Computed values

- N on Si's site with added H near the interface of SiO2 on Si0.75Ge0.25(001) strained to Si, 3.8 Å from interface 1 on the Si0.75Ge0.25 side: r2SCAN (remark: one site in one model; the passivant doesn't stay bonded at the defect; not checked against measurements) binding energy (positive if bound) relative to interstitial H 8.3 Å into the Si0.75Ge0.25 (Fermi level at the VBM of Si0.75Ge0.25) 1.87 eV, binding energy (positive if bound) relative to interstitial H 8.3 Å into the Si0.75Ge0.25 (Fermi level at mid-gap of Si0.75Ge0.25) 2.00 eV, binding energy (positive if bound) relative to interstitial H 8.3 Å into the Si0.75Ge0.25 (Fermi level at the CBM of Si0.75Ge0.25) 1.43 eV
- Si vacancy with added H near the interface of pseudomorphic Si0.75Ge0.25 on Si(001), 3.4 Å from interface 1 on the Si0.75Ge0.25 side: r2SCAN (remark: one site in one model; a nearby site is lower; a lower state of another sort isn't counted; not checked against measurements) binding energy (positive if bound) relative to interstitial H 8.3 Å into the Si0.75Ge0.25 (Fermi level at the VBM of Si0.75Ge0.25) 1.93 eV